{"compound": "Nb5Ru6Pd", "space_group": "Immm", "system": "(001) surface, 19.1 Å film", "method": "r2SCAN+SOC", "remark": "doubtful: it includes the strain energy of another functional's geometry", "surface energy σ [J m-2]": 2.6}
{"compound": "(010)-oriented MgCdSeTe surface", "space_group": "Cc, monoclinic", "system": "17.6 Å film", "method": "PBEsol", "surface energy σ [J m-2]": 0.3}
{"compound": "(10-10)-oriented Sr2RuGa3 surface", "space_group": "P63/mmc, hexagonal", "system": "5.0 Å film", "method": "HSE06", "remark": "doubtful: it includes the strain energy of another functional's geometry", "surface energy σ [J m-2]": 0.7}
{"compound": "(110)-oriented CaLaInGa surface", "space_group": "F-43m, cubic", "system": "8.0 Å film", "method": "HSE06", "remark": "doubtful: it includes the strain energy of another functional's geometry", "surface energy σ [J m-2]": 0.7}
{"compound": "(010)-oriented AlBN2 surface", "space_group": "Pc, monoclinic", "system": "5.6 Å film", "method": "HISS", "remark": "doubtful: it includes the strain energy of another functional's geometry", "surface energy σ [J m-2]": 2.5}
{"compound": "(010)-oriented Au3Sb2 surface", "space_group": "Ibam, orthorhombic", "system": "5.7 Å film", "method": "PET-OMAD-S (machine-learned potential)", "surface energy σ [J m-2]": 0.5}
{"compound": "LiRuO3", "space_group": "Pnma", "system": "(100) surface, 10.3 Å film", "method": "r2SCAN+D3(BJ)-ATM", "surface energy σ [J m-2]": 1.2}
{"compound": "(010)-oriented SnSi3C surface", "space_group": "Imm2, orthorhombic", "system": "5.6 Å film", "method": "r2SCAN+SOC", "surface energy σ [J m-2]": 1.3}
{"compound": "PtPd5", "space_group": "C2/m", "system": "(100) surface, 9.0 Å film", "method": "EAM (force field)", "surface energy σ [J m-2]": 1.6}
{"compound": "(010)-oriented Cd2ZnS2Te surface", "space_group": "Cm, monoclinic", "system": "8.3 Å film", "method": "PBEsol", "surface energy σ [J m-2]": 0.3}
{"compound": "(100)-oriented Pt2CuZn surface", "space_group": "I4/mmm, tetragonal", "system": "4.0 Å film", "method": "PBEsol", "surface energy σ [J m-2]": 2.0}
{"compound": "(110)-oriented SrTl surface", "space_group": "Pm-3m, cubic", "system": "17.0 Å film", "method": "PBEsol+D3(BJ)", "remark": "doubtful: it includes the strain energy of another functional's geometry", "surface energy σ [J m-2]": 0.8}
{"compound": "TaAlB", "space_group": "Cmcm", "system": "(001) surface, 6.2 Å film", "method": "r2SCAN", "surface energy σ [J m-2]": 2.6}
{"compound": "(100)-oriented NbRhNi surface", "space_group": "Amm2, orthorhombic", "system": "9.6 Å film", "method": "r2SCAN+rVV10", "surface energy σ [J m-2]": 2.8}
{"compound": "(100)-oriented Mg7Sn surface", "space_group": "I4/mmm, tetragonal", "system": "4.5 Å film", "method": "HSE06", "remark": "doubtful: it includes the strain energy of another functional's geometry", "surface energy σ [J m-2]": 0.7}
{"compound": "Al2SbBi", "space_group": "I-42d", "system": "(110) surface, 13.3 Å film", "method": "HSE06", "surface energy σ [J m-2]": 0.5}
{"compound": "(11-20)-oriented SrMg2Zn2In2 surface", "space_group": "R-3m, rhombohedral", "system": "9.2 Å film", "method": "PBEsol", "surface energy σ [J m-2]": 0.8}
{"compound": "scheelite-type strontium chromate(VI)", "system": "(001) surface, 9.2 Å film", "method": "r2SCAN", "surface energy σ [J m-2]": 0.5}
{"compound": "MnFe2Ni3", "space_group": "P4/nmm", "system": "(101) surface, 9.9 Å film", "method": "SevenNet-0 (machine-learned potential)", "surface energy σ [J m-2]": 2.0}
{"compound": "(101)-oriented scheelite-type lutetium vanadate surface", "space_group": "I41/a, tetragonal", "system": "13.5 Å film", "method": "r2SCAN+D3(BJ)-ATM", "remark": "doubtful: it includes the strain energy of another functional's geometry", "surface energy σ [J m-2]": 1.3}
{"compound": "(10-10)-oriented Hf2Co3Ge surface", "space_group": "P63/mmc, hexagonal", "system": "12.9 Å film", "method": "HSE06", "remark": "doubtful: it includes the strain energy of another functional's geometry", "surface energy σ [J m-2]": 2.6}
{"compound": "(100)-oriented BaZnTiSe4 surface", "space_group": "P4/nbm, tetragonal", "system": "4.1 Å film", "method": "HISS", "remark": "doubtful: it includes the strain energy of another functional's geometry", "surface energy σ [J m-2]": 0.2}
{"compound": "PtHg", "space_group": "P4/mmm", "system": "(110) surface, 16.8 Å film", "method": "r2SCAN", "surface energy σ [J m-2]": 1.0}
{"compound": "(100)-oriented BaMgPF surface", "space_group": "P4/nmm, tetragonal", "system": "8.6 Å film", "method": "HSE06", "surface energy σ [J m-2]": 0.8}